Simulation summary

## P2/c InTaO4 (010) on top of I4/mmm Ba2ZrO4 (110)
r2SCAN+rVV10 with HSE06 band edges results
hole barrier from InTaO4 into Ba2ZrO4: -1.23 eV
electron barrier from Ba2ZrO4 into InTaO4: -0.481 eV

## P4/nmm SrTiN2 (001) on top of R-3 La4Ti3O12 (10-14)
r2SCAN+rVV10 with HSE06 band edges results
hole barrier from SrTiN2 into La4Ti3O12: 1.43 eV
electron barrier from La4Ti3O12 into SrTiN2: -1.14 eV

## R-3m LiRhO2(0001) on Pnma BaI2(001)
r2SCAN+rVV10 with HSE06 band edges results
hole barrier from LiRhO2 into BaI2: -0.0839 eV
electron barrier from BaI2 into LiRhO2: -0.598 eV

## F-43m InP(110) on Pnma Sb2Se3(100), fit 2
r2SCAN+rVV10 with HSE06 band edges results
hole barrier from InP into Sb2Se3: 0.143 eV
electron barrier from Sb2Se3 into InP: 0.184 eV

## P6_3/mmc MoTe2 (0001) on top of C2/c SrAl4O7 (100)
r2SCAN+rVV10 with HSE06 band edges results
hole barrier from MoTe2 into SrAl4O7: 1.49 eV
electron barrier from SrAl4O7 into MoTe2: -2.90 eV

## P4/nmm BiOCl (001) on top of P6_3mc InN (10-10)
r2SCAN+rVV10 with HSE06 band edges results
hole barrier from BiOCl into InN: -2.83 eV
electron barrier from InN into BiOCl: -0.153 eV

## Imma NiFe2O4(010) [spinel (110)] on P4mm BaTiO3(110), fit 2
r2SCAN+rVV10 with HSE06 band edges results
hole barrier from NiFe2O4 into BaTiO3: 0.957 eV
electron barrier from BaTiO3 into NiFe2O4: 0.186 eV

## P63mc BeO(10-10) on P4mm BaTiO3(210)
r2SCAN+rVV10 with HSE06 band edges results
hole barrier from BeO into BaTiO3: -1.46 eV
electron barrier from BaTiO3 into BeO: 4.85 eV

## R-3m AgScO2 (01-12) on top of Fm-3m PbS (100)
r2SCAN+rVV10 with HSE06 band edges results
hole barrier from AgScO2 into PbS: -1.60 eV
electron barrier from PbS into AgScO2: 1.48 eV

## Immm Sr2PdO3 (001) on top of Fm-3m Rb2O (111)
r2SCAN+rVV10 with HSE06 band edges results
hole barrier from Sr2PdO3 into Rb2O: -0.532 eV
electron barrier from Rb2O into Sr2PdO3: -1.25 eV

## Pn-3m Cu2O (111) on top of Pmc2_1 AlInN2 (100) [wurtzite (11-20)]
r2SCAN+rVV10 with HSE06 band edges results
hole barrier from Cu2O into AlInN2: 1.05 eV
electron barrier from AlInN2 into Cu2O: 0.482 eV

## I41/amd ScVO4(100) on Imma MgB7(011)
r2SCAN+rVV10 with HSE06 band edges results
hole barrier from ScVO4 into MgB7: -3.00 eV
electron barrier from MgB7 into ScVO4: -1.02 eV

## Fd-3m ZnGa2O4(100) on Fd-3m Ge(100)
r2SCAN+rVV10 with HSE06 band edges results
hole barrier from ZnGa2O4 into Ge: -3.57 eV
electron barrier from Ge into ZnGa2O4: 0.179 eV

## Immm Sr2PdO3(001) on P-4m2 Si3Ge(210) [diamond structure (310)], fit 2
r2SCAN+rVV10 with HSE06 band edges results
hole barrier from Sr2PdO3 into Si3Ge: -1.07 eV
electron barrier from Si3Ge into Sr2PdO3: 0.134 eV

## Pbcn AlTaO4 (010) on top of P-4m2 HgCdTe2 (001) [zincblende (100)]
r2SCAN+rVV10 with HSE06 band edges results
hole barrier from AlTaO4 into HgCdTe2: -1.99 eV
electron barrier from HgCdTe2 into AlTaO4: 2.56 eV

## Pnma Sb2S3 (100) on top of P4/nmm LaCuOS (102)
r2SCAN+rVV10 with HSE06 band edges results
hole barrier from Sb2S3 into LaCuOS: -1.07 eV
electron barrier from LaCuOS into Sb2S3: -2.14 eV